Computed values

* amorphous Ge0.5Te0.5: r2SCAN+rVV10 (remark: a learned potential made the glass) mass density 5.531 g/cm³, E 29.5 GPa, average coordination number Z 3.02, mean bond length ⟨d⟩ 2.698 Å, formation energy E_f 0.0656 eV per atom